First-principles data

compound  symmetry  system  theory  density of states N(E) averaged over approximately EF ± 0.4 eV [states/eV per atom]
Ga₄AuPd₃Sr₂  P4̄m2, No. 115  In-on-Ga substitution (In_Ga) (site 1 of 3), 1 in 16  HSE06  0.419
yttrium tetraboride  P4/mbm, No. 127  Ca-on-Y substitution (Ca_Y), 1 in 8  SG4  0.122
Ti6PtGe2  P-62m  neutral Pt-on-Ti antisite (13-fold site), 27-atom cell  BEEF-vdW  1.018
AlGa₃Au₄La₂  C222, No. 21  -  HISS  0.382